* bare TiN(100) surface, N atom (in C3H8N; bonded to 2 C, and to Ti of the surface) of the adsorbed product of the step Hf(NEtMe)4 → Hf(NEtMe)3* + NEtMe*, adsorbate coverage of 0.86 per nm²: r²SCAN ΔSCF on r²SCAN+rVV10 geometries (remark: not checked against measurements; the product may have lower forms) initial-state part of the N 1s shift (relative to N bonded to 2 C and Hf in gaseous Hf(NEtMe)4, after adding the adsorbate-free surface's work function) -0.10 eV
* clean (001) face of TiSi2 in the C54 structure, N atom (bonded to 2 C and Hf) of intact adsorbed HfCp(NMe2)3, adsorbate coverage of 0.64 per nm²: r²SCAN ΔSCF on r²SCAN+rVV10 geometries (remark: not checked against measurements; the thin slab distorts; the surface is metastable, as it has a lower form; partly dissociated, with a bond stretched by over 18%) initial-state part of the N 1s shift (relative to N bonded to 2 C and Hf in gaseous HfCp(NMe2)3, after adding the adsorbate-free surface's work function) 0.65 eV
* SiO2(101) (α-cristobalite, OSiMe3: 2.4 nm⁻², OH: 2.4 nm⁻²), N atom (in F2N; bonded to 2 F, and to C of the surface) of reacted NF3 (split into CH3F2N (with CH3 from the slab, with no bond to the surface) and F (on Si)), adsorbate coverage of 0.61 per nm²: r²SCAN ΔSCF on r²SCAN+rVV10 geometries (remark: not checked against measurements; one of several forms of this termination; other products may be lower) N 1s BE shift, initial-state part (reference: N bonded to 3 F in gas-phase NF3) -3.82 eV
* pristine Ru(0001), N atom (in C6H18HfN3; bonded to 2 C and Hf) of the adsorbed product of the step Hf(NMe2)4 → Hf(NMe2)3* + NMe2*, adsorbate coverage of 0.99 per nm²: r²SCAN ΔSCF on r²SCAN+rVV10 geometries (remark: not checked against measurements; the product may have lower forms) initial-state N 1s binding-energy shift vs. N bound to 2 C and Hf in gas-phase TDMAH, after adding the adsorbate-free substrate's work function 1.78 eV